Simulation summary

vacuum-separated HfO2 (211) slab containing 5 cation planes and constructed from the antipolar orthorhombic structure (space group Pbca), indexed with a = 10.0 Å, b = 5.2 Å, c = 5.0 Å, 4 × (O → 2 F) per 89 Å² surface cell on each side / PBEsol on r²SCAN+rVV10 geometries (remark: not checked against measurements) / surface energy γ (mean of both faces, relative to the crystal and free HF and H2O at 0 K): -0.1 J m-2 / total energy referenced to the monoclinic (P21/c) bulk crystal and isolated HF and H2O at T = 0 K: 12.8 meV per cation / energy of the parent bulk crystal relative to the bulk monoclinic (P21/c) phase: 42.3 meV per cation / reaction energy relative to the bare film per O replaced by 2 F, consuming HF and releasing H2O (negative if favorable): -1.959 eV / abs. face-to-face vacuum-level offset: 0.00 eV
vacuum-separated Hf0.5Zr0.5O2 (100) slab containing 6 cation planes and constructed from the antipolar orthorhombic structure (space group Pbca), indices for lattice parameters 10.0, 5.2 and 5.1 Å, cation planes alternately Hf and Zr, ε_biaxial = +3%, pristine surfaces / LDA on r²SCAN+rVV10 geometries (remark: not checked against measurements; it may have no barrier to the lower form; only metastable) / surface energy γ (mean of both faces, relative to the equally strained crystal): 1.8 J m-2 / ΔE vs. unstrained bulk m-phase (P21/c): 682.0 meV per cation / abs. face-to-face vacuum-level offset: 0.00 eV